Simulation summary

compound & symmetry & case & experiment & method & remark & formation energy [eV atom⁻¹] \\
\hline
Hf$_{3}$Mo$_{2}$N$_{6}$Ti & P$\bar{6}$2m & - & - & PET-MAD-S 1.6 (machine-learned potential) & - & -1.4 \\
Ge$_{4}$SSe$_{3}$ & Pmc2$_{1}$ & free-standing 2D crystal, layer count 1 & - & rev-vdW-DF2 & - & -0.2 \\
CuI$_{8}$Ni$_{3}$ & C2/m & - & - & PBE+D3(BJ) & - & -0.4 \\
In2Ga3AlSbAs5 & Cm & - & - & PET-OMat-S (machine-learned potential) & - & -0.2 \\
Cd$_{6}$S$_{2}$Se$_{3}$Te & Cm & - & - & vdW-DF-C09 & doubtful: it includes the strain energy of another functional's geometry & -0.5 \\
Sc4InN5 & R-3m & - & - & r²SCAN & - & -1.7 \\
N$_{2}$NbTi & P3m1 & - & - & GGA-PBE & - & -1.1 \\
Al$_{4}$As$_{8}$In$_{6}$PSb & P1 & - & - & PBEsol+D3(BJ) & doubtful: it includes the strain energy of another functional's geometry & -0.2 \\
As$_{2}$Pd$_{2}$Sr & I4/mmm & - & - & DFT-LDA & doubtful: it includes the strain energy of another functional's geometry & -0.8 \\
Cu$_{2}$InO$_{4}$Sc & P$\bar{3}$m1 & - & - & r²SCAN & doubtful: it includes the strain energy of another functional's geometry & -2.0 \\
BiFeLaO$_{6}$Sc & R3 & - & - & DFT-LDA & not the ground state; doubtful: it includes the strain energy of another functional's geometry & -2.6 \\
Ba$_{3}$O$_{2}$PbSnSr$_{3}$ & P$\bar{4}$m2 & - & - & DFT-LDA & - & -1.6 \\
Al$_{2}$N$_{6}$Sc$_{3}$Y & P3m1 & - & - & TPSS & doubtful: it includes the strain energy of another functional's geometry & -1.6 \\
CoPt2Si6 & Immm & - & - & PET-OMat-S (machine-learned potential) & - & -0.4 \\
Al$_{5}$GaSe$_{3}$Te$_{3}$ & - & free-standing 2D crystal & - & DFT-LDA & doubtful: it includes the strain energy of another functional's geometry & -0.4 \\
MoS$_{2}$Se$_{2}$W & Cm & free-standing 2D crystal, layer count 1 & - & MACE-MPA-0+D3(BJ) (machine-learned potential) & - & -0.7 \\
AlAsINa & Fmmm & - & - & DFT-LDA & doubtful: it includes the strain energy of another functional's geometry & -0.6 \\
Br$_{4}$MgZn & P2/m & - & - & PBE+D4 & doubtful: it includes the strain energy of another functional's geometry & -1.4 \\
ZrScAg6 & P-6m2 & - & - & GGA-PBEsol & - & -0.1 \\
GeN$_{8}$PbSi$_{4}$ & Pm & - & - & PET-MAD-S 1.6 (machine-learned potential) & - & -0.6 \\
CdMg$_{5}$SSe$_{2}$Te$_{3}$ & Cm & - & - & PET-OMAD-S (machine-learned potential) & - & -0.9 \\
Pb2SSe & P3m1 & - & - & GGA-PBEsol & - & -0.5 \\
HfMoN$_{2}$ & P$\bar{6}$m2 & - & - & vdW-DF-C09 & doubtful: it includes the strain energy of another functional's geometry & -1.3 \\
In6Al2P6SbAs & Cm & - & - & DFT-LDA & doubtful: it includes the strain energy of another functional's geometry & -0.3 \\
Ge$_{2}$Nb$_{3}$Se$_{2}$Ta & C2 & - & - & GGA-PBE & - & -0.5 \\
O$_{4}$SiSn & P321 & - & - & DFT-LDA & doubtful: it includes the strain energy of another functional's geometry & -2.2 \\
CrLi$_{2}$O$_{3}$ & C2/c & - & - & GGA-PBE & - & -2.1 \\
Ag$_{5}$CuSn$_{2}$ & P2$_{1}$/m & - & - & BLYP & doubtful: it includes the strain energy of another functional's geometry & 0.2 \\
AlGa$_{2}$P$_{2}$Sb & P3m1 & - & - & GGA-PBE & - & -0.3 \\
CHfN$_{2}$Ti$_{2}$ & Imm2 & - & - & GGA-PBE & doubtful: it includes the strain energy of another functional's geometry & -1.5 \\
ClOTi & Pmmn & - & formation enthalpy = -761.5 kJ/mol (FeOCl type, 298 K) & PBE+D3(BJ) & - & -2.4 \\
C$_{5}$Si$_{5}$Sn$_{2}$ & Cm & - & - & DFT-LDA & doubtful: it includes the strain energy of another functional's geometry & 0.7 \\